With DFT-PBEsol, we obtain for Sc2Te in P-3m1 a computed band gap of 0.0 eV. With LDA (VWN), we obtain for Y2LiSn in P4/mmm a computed band gap of 0.0 eV.